Computed values

BaPt₆Al₁₂ (R3̄m) by r2SCAN -> permittivity at 633 nm (ε1) 3.6, permittivity at 633 nm (ε2) 25
CaCo₂N₂ (I4/mcm) by r2SCAN -> permittivity at 633 nm (ε1) 4.2, permittivity at 633 nm (ε2) 16
RhNb₄S₈ (P6₃/mmc) by r2SCAN -> permittivity at 633 nm (ε1) 9.3, permittivity at 633 nm (ε2) 10
La₁₂Ni₆In (Im3̄) by r2SCAN -> permittivity at 633 nm (ε1) -6.4, permittivity at 633 nm (ε2) 17